Computed values

Calculations on the transition state of the gas-phase protolysis MoCl4 + HN(CH3)2 → Mo(N(CH3)2)Cl3 + HCl (triplet path) with ωB97X-D3(BJ) yield a r(H–Cl) for the bond being formed of 1.34 Å and a Mayer's bond order for the nascent hydrogen-chlorine bond of 0.82.
With ωB97X-D3(BJ), we obtain for the saddle point for the gas-phase GeCl$_{4}$ + HI → GeCl$_{3}$I + HCl protonolysis reaction (singlet reaction channel) a r(H–Cl) for the bond being formed of 1.49 Å and a Mayer's bond order for the nascent hydrogen-chlorine bond of 0.53.
With ωB97X-D3(BJ), we obtain for the gas-phase complex formed between TaCl$_{5}$ and (CH$_{3}$)$_{3}$CNH$_{2}$ before protolysis releases HCl and leaves Ta((CH$_{3}$)$_{3}$CNH)Cl$_{4}$ (singlet state) a H-Cl internuclear distance for the bond formed in going from reactants to products of 2.74 Å and a Mayer bond order of the new H–Cl bond made by the reaction of 0.00.
Calculations on the transition state of the gas-phase protolysis MoOCl4 + (CH3)2NNH2 → MoO(CH3N(CH3)NH)Cl3 + HCl (singlet path) with ωB97X-D3(BJ) yield a r(H–Cl) for the bond being formed of 1.52 Å and a Mayer's bond order for the nascent hydrogen-chlorine bond of 0.58.
Calculations on the complex formed between SiCl$_{3}$(CH$_{2}$CH$_{2}$CH$_{3}$) and HOSiH$_{2}$OSiH$_{2}$OH in the gas phase before they react to yield SiCl$_{2}$(CH$_{2}$CH$_{2}$CH$_{3}$)(OSiH$_{2}$OSiH$_{2}$OH) and HCl (singlet; second reactant: a molecular model of a pair of neighbouring silanols; surface modeled: silica) with ωB97X-D3(BJ) yield a H-Cl internuclear distance for the bond formed in going from reactants to products of 2.62 Å and a Mayer bond order of the new H–Cl bond made by the reaction of 0.04.
With ωB97X-D3(BJ), we obtain for the reactant complex (RC) of the protolysis SiHCl3(g) + (CH3)2NNH2(g) → SiHCl2NHN(CH3)2(g) + HCl(g) (total electron spin 0) a H-Cl internuclear distance for the bond formed in going from reactants to products of 2.51 Å and a Mayer bond order of the new H–Cl bond made by the reaction of 0.04.
With ωB97X-D3(BJ), we obtain for the gas-phase silylation TS for SnCl$_{4}$ + SiH$_{4}$ → Sn(SiH$_{3}$)Cl$_{3}$ + HCl (singlet reaction channel) a r(H–Cl) for the bond being formed of 1.66 Å and a Mayer's bond order for the nascent hydrogen-chlorine bond of 0.34.
With ωB97X-D3(BJ), we obtain for the gas-phase TS connecting the reactants HCl and cyclo[OSiH$_{2}$OSiH$_{2}$] with the product HOSiH$_{2}$OSiH$_{2}$Cl (singlet path; second reactant: a molecular model of a siloxane ring of two Si; surface modeled: silica) a H-Cl distance (breaking bond) of 1.66 Å, a Mayer bond order of the scissile hydrogen–chlorine bond of 0.44, a Si-O distance (breaking bond) of 1.77 Å, a Mayer bond order of the scissile silicon–oxygen bond of 0.80, a r(H–O) for the bond being formed of 1.12 Å and a Mayer's bond order for the nascent hydrogen-oxygen bond of 0.53.
With ωB97X-D3(BJ), we obtain for the transition state of the gas-phase protolysis WCl5 + HN(CH3)2 → W(N(CH3)2)Cl4 + HCl (doublet path) a r(H–Cl) for the bond being formed of 1.40 Å and a Mayer's bond order for the nascent hydrogen-chlorine bond of 0.71.
With ωB97X-D3(BJ), we obtain for the reactant complex of the gas-phase reaction HfCpCl3 + C6H5OH → Hf(OC6H5)CpCl2 + HCl (singlet; second reactant: a molecular model of a phenolic hydroxyl; surface modeled: an oxidised carbon mask, or a resist) a H-Cl internuclear distance for the bond formed in going from reactants to products of 2.24 Å and a Mayer bond order of the new H–Cl bond made by the reaction of 0.07.
With ωB97X-D3(BJ), we obtain for the transition state of the gas-phase silylation NbCl5 + SiH2Cl2 → Nb(SiHCl2)Cl4 + HCl (singlet path) a r(H–Cl) for the bond being formed of 1.47 Å and a Mayer's bond order for the nascent hydrogen-chlorine bond of 0.51.
Calculations on the transition state of the gas-phase protolysis MoOCl4 + (CH3)3CNH2 → MoO((CH3)3CNH)Cl3 + HCl (singlet reaction channel) with ωB97X-D3(BJ) yield a r(H–Cl) for the bond being formed of 1.43 Å and a Mayer's bond order for the nascent hydrogen-chlorine bond of 0.69.